Computed values

When Ga on Zr's site next to Sc on Zr's site in monoclinic ZrO2 [P21/c] (charge -1, spin 1/2, about C1 symmetry, nucleus: Zr with 7 O at 2.05 to 2.28 Å, 2.28 Å from the atom with the most spin) is calculated with HSE (remark: this charge is never the stable one; the isotropic part lacks core polarization), the ⁹¹Zr anisotropic hyperfine coupling constant b (A∥ = a + 2b) is 0.60 MHz.